Simulation summary

compound, space group, case, method, remark, result, lab value
ordered Hg₀.₅Zn₀.₅S₀.₇₅Se₀.₂₅, P3m1, "(112̄0)-oriented surface, 10.2-Å-thick slab", PBE, -, mean nearest-neighbor separation 2.402 Å; film thickness t from the outermost nuclear positions 8.825 Å; minimum nearest-neighbour distance 2.277 Å, -
rock-salt calcium telluride, -, "(1 1 0)-oriented surface, 6.7-Å-thick slab", revPBE, -, E_vac − E_VBM 3.81 eV, -
BiSbSn₂O₇, Imma, -, BLYP, doubtful: it includes the strain energy of another functional's geometry, E_form -1.31 eV per atom, -
ScYSi₂O₇, C2, "neutral O vacancy (site 3 of 4), 33-atom cell, chemical potentials of the pure elements", MACE-MPA-0 (machine-learned potential), -, energy of formation 5.97 eV, -
CdI2-type ferrous iodide, -, "two-dimensional crystal, 2 layers thick", r²SCAN+rVV10, not the ground state, calculated electronic band gap 0.00 eV, -
lutetium(III) sulfide, R3̄c, -, PBEsol, -, E_form -2.03 eV per atom, -
Al₄CoLa, Pmma, "(0 0 1)-oriented surface, 6.9-Å-thick slab", PBEsol, -, DOS within ~0.2 eV of EF 0.897 states/eV per atom, -
ordered BaZr₀.₅Hf₀.₅O₃, Fm3̄m, -, optB88-vdW, -, volume per atom 14.9 Å³ per atom, -
Ba2SrTi3O9, P3m1, -, LDA, doubtful: it includes the strain energy of another functional's geometry, excess enthalpy over a mechanical mixture of R3m BaTiO₃ and R3m SrTiO₃ 5.317 meV/atom, -
MgGe₃O₄, Amm2, -, r²SCAN, -, hole effective mass mh* harmonically averaged over directions 1.481 mₑ, -
paraguanajuatite (bismuth triselenide), -, "P-on-Se substitution (3-fold site), 4.76% P substitution", PBE+D3(BJ), "doubtful: the moment doesn't fit the electron count, so bands are partly filled on this k-mesh", total magnetization of the cell 0.542 μB; largest on-site spin moment 0.073 μB, -
Ti3NbN4, Cmmm, -, r²SCAN+rVV10, -, E_form -1.81 eV per atom, -
NbSiC₂, P6₃mc, -, MACE-MPA-0 (machine-learned potential), -, K0 124 GPa, -
Al₂YInN₄, P3m1, "(112̄0)-oriented surface, 8.5-Å-thick slab", r²SCAN, doubtful: it includes the strain energy of another functional's geometry, surface energy σ 1.06 J/m², -
B1 lutetium monoselenide, -, -, PBEsol+D3(BJ), -, calculated electronic band gap 0.00 eV, -
SnPb₂SeTe₂, Imm2, "(1 0 0)-oriented surface, 8.9-Å-thick slab", r²SCAN, -, mean nearest-neighbor separation 2.907 Å; film thickness t from the outermost nuclear positions 6.909 Å; minimum nearest-neighbour distance 2.735 Å, -
ordered Ge₀.₇₅Si₀.₂₅, R3̄m, -, PBE, -, a-axis lattice constant 4.024 Å; lattice parameter c 39.32 Å, -
AlB2-type vanadium diboride, -, -, PBE, -, DOS within ~0.2 eV of EF 0.414 states/eV per atom; average Fermi velocity 4.857 10⁵ m/s, -
CuZrSiAs, P4/nmm, "(1 0 0)-oriented surface, 3.6-Å-thick slab", PBE, doubtful: it includes the strain energy of another functional's geometry, surface energy σ 1.41 J/m², -
manganese metal, P4₁32, "(0 0 1)-oriented surface, 5.9-Å-thick slab", PBE, doubtful: it includes the strain energy of another functional's geometry, surface energy σ 3.26 J/m², -
ScLuGd₂O₆, P2₁/c, -, RPBE+U, -, magnetic moment 1.40 μB/atom, -
ordered Mg₀.₅Zn₀.₅O, P3m1, "neutral Zn vacancy (site 3 of 3), cell size N_atoms = 48", r²SCAN, -, total magnetization of the cell 2 μB; largest on-site spin moment 0.276 μB, -
ordered Ba₀.₅Ca₀.₅ZrO₃, Imm2, "(1 0 0)-oriented surface, 11.8-Å-thick slab", rigid-ion Morse (force field), "doubtful: the cells may differ in a second way, such as a distortion that only some of them made, so their differences needn't come from the stated change", surface energy σ 1.86 J/m², -
fluorite-type niobium dihydride, -, "neutral Nb vacancy, cell size N_atoms = 24", r²SCAN, -, DOS within ~0.4 eV of EF 0.373 states/eV per atom, -
IrRh₃O₈, C2/m, "neutral Rh vacancy (site 2 of 2), cell size N_atoms = 24", optB88-vdW, -, DOS within ~0.4 eV of EF 0.675 states/eV per atom, -
WGeSi, I4mm, -, PBEsol, -, E_form -0.22 eV per atom, -
ordered Mg₂Si₀.₂₅Ge₀.₇₅, Pm3̄m, -, PBE, -, E_form -0.25 eV per atom, -
GaP, R-3m, -, HSE06, -, calculated widest band gap in the vicinity of the Fermi level 1.503 eV; calculated ε(lowest unoccupied) − ε(highest occupied) 1.503 eV, "GaP (phase not stated): band gap 2.25 eV (298 K, from conductivity slope or optical absorption edge, not stated which)"
dizirconium silicide, I4/mcm, "(1 0 1)-oriented surface, 10.3-Å-thick slab", PBEsol, -, calculated electronic band gap 0.00 eV, "bulk Zr2Si (tetragonal, I4/mcm): band gap 0 eV (metallic, no gap)"
Al₂CuNi, P4/mmm, -, LDA, -, E_form -0.46 eV per atom, -
hexagonal nickel(II) telluride, -, "neutral Te-on-Ni antisite, biaxially strained by +0.5% in the (0001) plane, supercell of 32 atoms, tellurium-rich", PBEsol, -, energy of formation 2.67 eV, -
ordered AlP₀.₇₅As₀.₂₅, R3m, "neutral P vacancy (site 1 of 3), cell size N_atoms = 32", PBE, -, average outward breathing displacement of the defect's nearest neighbours -0.146 Å; maximum atomic displacement in the host lattice 0.473 Å, -